Formula  Space group  Method  DOS near EF (about ±0.2 eV) [states/eV per atom]  Average Fermi velocity [10⁵ m/s]  Spin polarization near the Fermi level [%]  Maximum atom-resolved spin moment [Bohr magnetons]  experiment
Ni3Fe  I4/mmm, No. 139  BLYP  1.013  2.356  -68.45  2.771  Ni3Fe (phase not stated): ordered moment = 2.97 μB (for Fe, ordered alloy, order about 0.9 assumed, neutron diffraction)